rVV10 gives TiGaSi in Cmcm (-0.8% uniaxial strain along [010]) a density of states within about 0.2 eV of the Fermi level of 0.520 states/eV per atom.